DFT results

We ran vdW-DF2 on orthorhombic Zn2CuLi [Immm] and found that its volume is 14.8 Å³/atom.
We ran r2SCAN on HfV2N [P4/nmm] (on the lattice of HfTa2N) (remark: doubtful) and found that its mean distance from the V site to its first shell of neighbours is 2.721 Å.
We ran Stillinger-Weber (force field) on rhombohedral Cd4HgSeTe4 [R3m] and found that its lowest optical phonon at the zone centre (negative if imaginary) is 28.29 cm⁻¹.
When tetragonal AuBa2Sb [P4/mmm] is calculated with r2SCAN, the density is 6.960 g/cm³, the mean distance to the nearest neighbour is 3.583 Å, the lattice constant a is 5.801 Å, the lattice constant c is 4.206 Å and the shortest distance from Au to another atom is 3.583 Å.
When hexagonal Au2SbTe [P-6m2] is calculated with r2SCAN, the resistivity times mean free path, ρλ (along c) is 9.610 10⁻¹⁶ Ω m².
We ran optB88-vdW on Ba3Sr3AsP2Br3 [Cm] (remark: doubtful: it includes the strain energy of another functional's geometry) and found that its energy of mixing from BaSrPBr and BaSrAsBr in the R3m structure is 0.598 meV/atom.
We ran PBEsol on InGaAsBi [P-4m2] and found that its energy of formation is -0.04 eV/atom.
When rhombohedral CdBaO2 [R-3m] is calculated with LDA, the hole mass (harmonic mean over directions) is 0.857 m_e.